Simulation summary

1. GaO in P41212, (001) surface, 6.7 Å film: MACE-MPA-0 (machine-learned potential) surface energy σ 1.20 J m⁻²
2. tetragonal LiLuF₄(101) surface, 9.2 Å thin film: DFT (LDA) (remark: doubtful: it includes the strain energy of another functional's geometry) surface energy σ 1.23 J m⁻²